Simulation summary

HSE06+D3 predicts that C2N2O in Cmce has a volume per atom of 18.0 Å^3/atom. PET-OMat-S (machine-learned potential) gives CaGaNi<sub>2</sub> in P6<sub>3</sub>/mmc (remark: without LO-TO splitting) a highest Γ-point phonon frequency of 261 cm-1. DFT (PBEsol) gives ordered AlAs<sub>0.5</sub>Sb<sub>0.5</sub> in Aem2 (remark: doubtful) a hole effective mass (harmonic mean over directions) of 0.360 m₀. DFT (PBEsol) gives NiPt<sub>5</sub>Zn<sub>4</sub> in P4/mmm (remark: doubtful) a spin polarization around the Fermi energy of -39.23 %. r²SCAN+D3(BJ) predicts that Br<sub>6</sub>Ca<sub>6</sub>O<sub>2</sub>S in P-31m (at the lattice parameters of Ca<sub>6</sub>SO<sub>2</sub>Cl<sub>6</sub>) has a bulk modulus K of 56 GPa. HSE06+D3(BJ) gives C<sub>14</sub>H<sub>6</sub>Br<sub>2</sub>O<sub>2</sub> in P-1 (at p = 4 GPa) (remark: doubtful) a hole effective mass (harmonic mean over directions) of 4.058 m₀. DFT (PBEsol) predicts that Ag<sub>4</sub>Ba<sub>2</sub>InSn<sub>3</sub> in P-4m2 has a lowest zone-centre optic mode frequency (negative when imaginary) of 18.85 cm-1. WC+SOC predicts that Cu<sub>2</sub>NbTi<sub>3</sub> in P4/mmm ((100)-plane biaxial strain: +2.4%) has a near-Fermi-level density of states (DOS, window half-width ≈ 0.2 eV) of 1.427 states/eV per atom.